Within r2SCAN, the 155Gd Mössbauer spectrum of Gd3ONS2 (C2/m) is found to have an average isomer shift relative to the SmPd₃ source of 0.49 mm/s. Within r2SCAN, Sc7Pd2TeSe (Imm2) is found to have a σ_abs/V for a small spherical nanoparticle in water at λ = 400–700 nm of 21 μm²/μm³ and a σ_abs/V for a small spherical nanoparticle in water at λ = 700–1350 nm of 6.5 μm²/μm³. tetragonal MnRbSb (P4/nmm) was studied in r²SCAN+rVV10, where its elastic constant C11 equals 59.7 GPa, its elastic constant C12 equals 5.6 GPa, its elastic constant C13 equals 16.0 GPa, its elastic constant C33 equals 36.3 GPa, its elastic constant C44 equals 8.7 GPa and its elastic constant C66 equals 23.6 GPa. Within r2SCAN, hexagonal Ga₃Zr₅S (P6₃/mcm) is found to have a bulk modulus K of 124 GPa. Within r2SCAN, double perovskite MgPb₂TeO₆ (Fm3̄m) is found to have an electron density-of-states effective mass of 0.50 m₀, an effective density of states for electrons at T = 300 K of 8.8e+18 per cm³, an energy difference between the first and second conduction bands of 3.59 eV, a hole mass of 1.1 m₀, a mdh* of 3.2 m₀ and an effective density of states at the valence band edge at 300 K of 1.4e+20 per cm³. tetragonal Ir₅W₄Ta (P4/mmm) was studied in r2SCAN, where its volume equals 15.1 Å3/atom. Within r2SCAN, YCoNiSi2 (I-4m2) is found to have a CIELAB lightness L* of 70, a color coordinate a* of 8, a yellowness (b*) of 4 and a chroma C* of 9. Within r2SCAN, tetragonal Pd₇YGe₂ (I4/mmm) is found to have a bulk modulus K of 147 GPa. Within r2SCAN, rhombohedral Ni₆AgS₈ (R3̄) is found to have an elastic constant C11 of 77.9 GPa, an elastic constant C12 of 34.0 GPa, an elastic constant C13 of 46.2 GPa, an elastic constant C33 of 160 GPa, an elastic constant C44 of 20.9 GPa and an elastic constant C14 of 12.1 GPa. orthorhombic Y₅Si₂Bi₂ (Cmce) was studied in r²SCAN+rVV10, where its density of states at the Fermi level equals 0.59 per eV per atom. trigonal ordered K₁.₅Li₀.₅SeO₃ (P3̄m1) was studied in r²SCAN shifted to the HSE06 gap, where its long-wavelength refractive index equals 1.68, its electronic dielectric constant equals 2.83, its refractive index at 589 nm equals 1.71, its birefringence in the long-wavelength limit equals 0.115, its birefringence at 589 nm equals 0.124 and its Abbe number equals 40. tetragonal Ir₄RhSc₅ (P4/mmm) was studied in r2SCAN, where its N_3d(EF) of Sc in states/(eV·Sc atom) equals 0.10, its N_4d(EF) of Rh in states/(eV·Rh atom) equals 0.25 and its N_5d(EF) of Ir in states/(eV·Ir atom) equals 0.22. Within r2SCAN, orthorhombic ScSrSi₄ (Pbam) is found to have a bandwidth of hyperbolic dispersion of 0.00 eV and a mean interband ε″ (800–2500 nm) of 48. monoclinic Ag₂Ba₆As (P2₁/c) was studied in r2SCAN, where its electric field gradient (EFG) Vzz at silver nuclei equals 4.57 ×10²¹ V/m², its asymmetry parameter of the electric field gradient at Ag equals 0.87, its electric field gradient (EFG) Vzz at arsenic nuclei equals -2.00 ×10²¹ V/m², its asymmetry parameter of the electric field gradient at As equals 0.50, its abs(CQ) for As equals 15.1 MHz and its As NQR frequency ν_NQR (highest line) equals 7.85 MHz. trigonal Ru₂TlRb₃O₈ (P3̄m1) was studied in r2SCAN, where its electron density-of-states effective mass equals 6.7 m₀, its effective density of states for electrons at T = 300 K equals 4.4e+20 per cm³, its energy difference from the first conduction band to the next with the same spin equals 0.15 eV, its hole mass equals 21 m₀, its mdh* equals 14 m₀ and its effective density of states at the valence band edge at 300 K equals 1.4e+21 per cm³. orthorhombic ScY₅ (Cmmm) was studied in r2SCAN, where its average spin moment per Sc atom including induced moments equals 0.72 μB. rhombohedral RuCoF₆ (R3̄) was studied in r²SCAN+U, where its maximum sphere-projected spin moment equals 2.62 μB. Within r²SCAN+rVV10 shifted to the HSE06 gap, triclinic C₃₆H₃₄CoN₂O₆ (P1̄) is found to have a long-wavelength refractive index of 1.79, an electronic dielectric constant of 3.19, a refractive index at 589 nm of 1.86, a birefringence in the long-wavelength limit of 0.302, a birefringence at 589 nm of 0.405 and an Abbe number of 12. Within r2SCAN, hexagonal AlCuTi₄N₂ (P6̄m2) is found to have an electron occupation of the 3d subshell per titanium atom of 2.7, a barycentre of the filled part of the Ti 3d band referenced to the Fermi energy of -2.38 eV, an electron occupation of the 3d subshell per copper atom of 9.7, a barycentre of the filled part of the Cu 3d band referenced to the Fermi energy of -3.05 eV, an electron occupation of the 3p subshell per aluminum atom of 2.4 and a barycentre of the filled part of the Al 3p band referenced to the Fermi energy of -2.87 eV. Within r²SCAN+U, monoclinic Pu₂SiO₅ (C2/c) is found to have a maximum sphere-projected spin moment of 4.39 μB and an energy difference E_non-AM − EAM between the most stable non-altermagnetic and altermagnetic orders of -1.3 meV per magnetic atom. monoclinic AsSeI (P2₁/c) was studied in r²SCAN+rVV10, where its hole effective mass mh* at 10° from the (100) normal equals 1.5 m₀, its hole mass along the b-axis equals 1.6 m₀ and its hole effective mass mh* at 10° from [001] equals 7.9 m₀. Within r²SCAN+rVV10, RbTeS3 (P-1) is found to have an electron density-of-states effective mass of 1.2 m₀, an effective density of states for electrons at T = 300 K of 3.3e+19 per cm³, an energy difference between the first and second conduction bands of 0.28 eV, a hole mass of 3.6 m₀, a mdh* of 7.3 m₀ and an effective density of states at the valence band edge at 300 K of 4.9e+20 per cm³. Within r²SCAN+rVV10, orthorhombic MgSrBaSe₃ (Pnma) is found to have an E_above_hull of 35 meV per atom, a cohesive energy (E_coh) of 4.40 eV per atom and a crystal density of 4.66 g/cm3. Within r2SCAN, K2SeF6 (P-3m1) is found to have a computed VBM–CBM gap of 4.28 eV.